DFT results

- orthorhombic ordered Cd0.25Zn0.75S0.5Se0.5 (Cmm2, orthorhombic): r²SCAN computed E_g (direct) 1.807 eV
- orthorhombic PtCo2PdNi4 intermetallic (Pmmm, orthorhombic): PBEsol+DMFT computed electronic band gap 0.00 eV
- tetragonal MgPb4SSe4 (I4/m, tetragonal): r²SCAN electron effective mass m* 0.22 mₑ
- β-NbPt3, at 10 GPa: r²SCAN distance from niobium to the furthest atom in its first coordination sphere 2.822 Å, ΔV/V -3.304 %